First-principles data

LDA predicts that an indium-for-gallium substitution (In_{Ga}) in ScGaAl2O6 (space group #146) (substituted fraction x = 1/4) (remark: doubtful: it includes the strain energy of another functional's geometry) has a substitution energy of 1.1 eV.

PBEsol gives a neutral titanium vacancy (V_{Ti}) (site 2 of 2) in ordered Zr0.25Ti0.75Si2 (space group #38) (calculated in a cell of 36 atoms) a D(E) averaged from about 0.4 eV below to about 0.4 eV above EF of 0.263 states/eV per atom.

PW91 gives a neutral lithium vacancy (V_{Li}) (next to 8 Li) in lithium antimonide (Li3Sb) (space group #225) (calculated in a cell of 32 atoms) (remark: doubtful) a total spin moment per cell of 0.000 Bohr magnetons and a highest spin magnetic moment among all atomic sites of 0.000 Bohr magnetons.

PBE+D3(BJ) gives a sheet of Hg2PI (space group R3m) (2 layers) a calculated energy band gap of 0.0 eV.

LDA gives Bi substituting for Sn (next to 3 Si and 1 Sn) in Sn2Ge3Si3 (space group P1) (1 in 8) (remark: doubtful: it includes the strain energy of another functional's geometry) a substitution energy of 1.0 eV.

PBEsol gives Al4PAs3 (space group Cm) a V/N of 22 A^3/atom.

PBEsol predicts that Mn substituting for Ag in delafossite LuAgO2 (space group R-3m) (1 in 7) (remark: doubtful) has a substitution energy of -0.3 eV.

r2SCAN+rVV10 gives Zr3MoC4(010) surface (space group #12) (8.1 Å thick layer) a D(E) averaged from about 0.2 eV below to about 0.2 eV above EF of 0.312 states/eV per atom.

GFN1-xTB (tight binding) predicts that Si3Ge5 (space group P-43m) has a vt (polycrystal) of 3.088 km/s and a Debye temperature ΘD from the average sound velocity of 358.1 K.

PBEsol predicts that GaInPSb(11-20) surface (space group #160) (4.2 Å thick layer) has an electron affinity of 3.7 eV.

PBE gives a 2D form of ZrSnS2Se2 (remark: doubtful) an E_vac − EF of 5.8 eV.

PBE gives a neutral carbon vacancy (V_{C}) in Nb2CO (space group #166) (28 atoms per supercell, pure elements as reference) (remark: doubtful: it includes the strain energy of another functional's geometry) a ΔEf of 0.4 eV.